Computed values

According to optB88-vdW//r2SCAN+rVV10, the reaction Hf(MeCp)2Me2 → Hf(MeCp)Me2* + MeCp* (Hf(MeCp)2Me2 = dimethylbis(methylcyclopentadienyl)hafnium) at a full inhibitor layer of aniline (bound by aniline → C6H6N* + ½ H2; 1.9 per nm²), less one molecule per cell, on clean (0001) facet of Ru (supercell area of 1.57 nm²) (remark: not checked against measurements; other bonds change too) has an energy change of reaction from isolated reactants to adsorbed products of -1.72 eV.
According to optB88-vdW//r2SCAN+rVV10, the reaction C4H7O2* + H2O → nPrCOOH + OH* at a full inhibitor layer of butanoic acid (bound by nPrCOOH + OH* → C4H7O2* + H2O; 5.0 per nm²) on amorphous HfO2 with 6.7 OH per nm² (1.19 nm² cell) (remark: r2SCAN+rVV10 missed its lab check on layers' densities and losses; one patch of a glass that a learned potential made) has an overall energy change of reaction from isolated reactants to isolated products of 1.32 eV.
At the ωB97M-V//r2SCAN+rVV10 level, the reaction Ru(EtCp)2 → RuC14H17* + H* (Ru(EtCp)2 = bis(ethylcyclopentadienyl)ruthenium) at a full inhibitor layer of butanethiol (bound by BuSH → C4H9S* + H*; 0.7 per nm²) on dried amorphous SiO2, with strained, exposed Si and 1.4 free OH per nm² (1.45 nm² cell) (remark: not checked against measurements; one patch of a glass that a learned potential made; the slab has a lower form) shows an energy change of reaction from isolated reactants to adsorbed products of -0.01 eV.
According to r2SCAN+rVV10, the reaction HfCp(NMe2)3 → C11H22HfN3* + H* (by C-H scission; HfCp(NMe2)3 = (cyclopentadienyl)tris(dimethylamido)hafnium) at a full inhibitor layer of aniline (bound by aniline → C6H6N* + ½ H2; 2.7 per nm²), less one molecule per cell, on bare W(110) (1.48 nm² cell) (remark: not checked against measurements) has an energy change of reaction from isolated reactants to adsorbed products of -2.22 eV.
At the r2SCAN+rVV10 level, the reaction Ru(EtCp)2 → C14H17Ru* + H* (by C-H scission; Ru(EtCp)2 = bis(ethylcyclopentadienyl)ruthenium) at a full inhibitor layer of acetic acid (bound by AcOH + OH* → C2H3O2* + H2O; 3.8 per nm²), less one molecule per cell, on amorphous RuO2 film on Ru(0001) bearing 3.8 OH/nm² (model of the native oxide on Ru) (supercell area of 1.57 nm²) (remark: not checked against measurements; one patch of a glass that a learned potential made; the reference layer relaxed to a lower form) shows an energy change of reaction from isolated reactants to adsorbed products of -0.31 eV.
At the r2SCAN+rVV10 level, the reaction Ru(tmm)(CO)3 → Ru(tmm)(CO)2* + CO (Ru(tmm)(CO)3 = tricarbonyl(trimethylenemethane)ruthenium) at a full inhibitor layer of bis(dimethylamino)dimethylsilane (bound by SiMe2(NMe2)2 + H* → SiC4H12N* + C2H7N; 2.0 per nm²) on amorphous MoO3 with 4.1 OH per nm² (a model of molybdenum's native oxide) (1.46 nm² cell) (remark: not checked against measurements; one patch of a glass that a learned potential made) shows an energy change of reaction from isolated reactants to adsorbed products of 1.05 eV and an overall energy change of reaction from isolated reactants to isolated products of 1.17 eV.
At the rev-vdW-DF2//r2SCAN+rVV10 level, the reaction [C6H6N]* + MoCl5 → Cl* + [C6H6N]MoCl4* at a full inhibitor layer of aniline (bound by aniline → C6H6N* + ½ H2; 3.7 per nm²) on clean (110) facet of Cu (supercell area of 1.08 nm²) (remark: not checked against measurements) shows an energy change of reaction from isolated reactants to adsorbed products of -0.93 eV.
According to HSE06-D3(BJ)//r2SCAN+rVV10, the reaction N-H* + Mn(EtCp)2 → N-Mn(EtCp)* + EtCpH (Mn(EtCp)2 = bis(ethylcyclopentadienyl)manganese) on amorphous Si3N4 with 4.3×10¹⁴ cm⁻² NH2 and 4.3×10¹⁴ cm⁻² NH (supercell area of 1.16 nm²) (remark: not checked against measurements; its edge-sharing tetrahedra may be unusually reactive; one patch of a glass that a learned potential made; the gas's spin state is unsure; the slab has a lower form) has an energy change of reaction from isolated reactants to adsorbed products of -1.49 eV and an overall energy change of reaction from isolated reactants to isolated products of -0.59 eV.
According to rev-vdW-DF2//r2SCAN+rVV10, the reaction O-H* + WCl5 → O-WCl4* + HCl on TiN(111) terminated by a full O overlayer where the next N plane would sit, with one H per three O (supercell area of 0.93 nm²) (remark: not checked against measurements; other bonds change too) has an energy change of reaction from isolated reactants to adsorbed products of -0.42 eV, an overall energy change of reaction from isolated reactants to isolated products of -0.31 eV and an energy required to desorb the gaseous product of 0.11 eV.
At the HSE06-D3(BJ)//r2SCAN+rVV10 level, the reaction Ru(C6H6)(chd) → Ru(C6H6)* + chd (Ru(C6H6)(chd) = (benzene)(1,3-cyclohexadiene)ruthenium) on hydroxylated m-ZrO2(-111) with 4.5 bridging OH/nm² (supercell area of 1.33 nm²) (remark: not checked against measurements) shows an energy change of reaction from isolated reactants to adsorbed products of 0.29 eV, an overall energy change of reaction from isolated reactants to isolated products of 1.07 eV, a net reaction energy with reactants and products at infinite separation and the surface annealed of 0.86 eV and an energy required to desorb the gaseous product of 0.79 eV.
According to r2SCAN+rVV10, the reaction Ge-H* + Si2H6 → Ge-SiH2(SiH3)* + H2 on Ge(100)-(2×1) with H-Ge-Ge-H surface dimers (one H per dimer atom) (supercell area of 1.28 nm²) (remark: not checked against measurements; other bonds change too) has an energy change of reaction from isolated reactants to adsorbed products of -0.47 eV, an overall energy change of reaction from isolated reactants to isolated products of -0.43 eV and an energy required to desorb the gaseous product of 0.04 eV.
At the optB88-vdW//r2SCAN+rVV10 level, the reaction GeCl4 → GeCl3* + Cl* (with one of the surface's OH pulled off it and onto the Ge, so that the unit has no bond to the surface) on a-Al2O3 with an OH site density of 7.2 sites/nm² (supercell area of 1.11 nm²) (remark: not checked against measurements; a product has no bond to the surface, and might desorb; one patch of a glass that a learned potential made; the slab has a lower form) shows an energy change of reaction from isolated reactants to adsorbed products of -1.09 eV.
At the rev-vdW-DF2//r2SCAN+rVV10 level, the reaction MoF6 → MoF5* + F* at a full inhibitor layer of butanal (bound by butanal → C4H7O* + ½ H2; 5.9 per nm²), less one molecule per cell, on clean (110) facet of Mo (supercell area of 1.54 nm²) (remark: not checked against measurements; other bonds change too; the inhibitors move aside, over an unknown barrier) shows an energy change of reaction from isolated reactants to adsorbed products of -1.55 eV.
At the ωB97M-V//r2SCAN+rVV10 level, the reaction Si-H* + Ru(tmm)(CO)3 → Si-Ru(CO)3(tmm·H)* (Ru(tmm)(CO)3 = tricarbonyl(trimethylenemethane)ruthenium) on Si(100)-(2×1), with one H on each dimer atom (1.18 nm² cell) (remark: not checked against measurements) shows a reaction energy from the separated reactants to the adsorbed products, with the surface annealed of -1.71 eV.
According to rev-vdW-DF2//r2SCAN+rVV10, the reaction Ru(tmm)(CO)3 → C7H5O3Ru* + H* (by C-H scission, and then H2O leaves to the gas; Ru(tmm)(CO)3 = tricarbonyl(trimethylenemethane)ruthenium) at a full inhibitor layer of 3-hexyne (bound by hexyne + H* → C6H11*; 2.8 per nm²), less one molecule per cell, on OH-covered wurtzite CoO(0001) (5.7 bridging OH/nm²) as a model for the native oxide on Co (supercell area of 1.40 nm²) (remark: not checked against measurements; this method nearly closes the oxide's gap) has an energy change of reaction from isolated reactants to adsorbed products of 0.15 eV and an overall energy change of reaction from isolated reactants to isolated products of 0.93 eV.